Simulation summary

## Rh5Ga2As [Pbam, no. 55], Va_Rh^× (next to 2 As, 4 Ga and 8 Rh), 32-atom cell
PBE results
density of states N(E) averaged over approximately EF ± 0.4 eV: 0.529 states/eV per atom

## L11 NiCu [R-3m, no. 166]
PBEsol results
remark: doubtful
density of states N(E) averaged over approximately EF ± 0.4 eV: 0.916 states/eV per atom

## NbWS4 [P-6m2], neutral Nb vacancy, 24-atom cell
GFN1-xTB (tight binding) results
density of states N(E) averaged over approximately EF ± 0.4 eV: 0.486 states/eV per atom

## δ′-Ti2N, Cl_N, 1 in 10
r²SCAN results
density of states N(E) averaged over approximately EF ± 0.4 eV: 0.491 states/eV per atom

## PtCu2Al6 [P-3m1, no. 164]
PBEsol results
density of states N(E) averaged over approximately EF ± 0.4 eV: 0.303 states/eV per atom

## TaNb2CN2 [P3m1, no. 156], F_C, 1 in 4
r²SCAN results
remark: doubtful
density of states N(E) averaged over approximately EF ± 0.4 eV: 0.184 states/eV per atom

## ordered Mg0.5Cd0.5Ag [Fm-3m, no. 225]
r2SCAN+rVV10 results
density of states N(E) averaged over approximately EF ± 0.4 eV: 0.265 states/eV per atom

## TiGeSi [F222, no. 22], Sn_Si, 1 in 12
LDA results
density of states N(E) averaged over approximately EF ± 0.4 eV: 0.391 states/eV per atom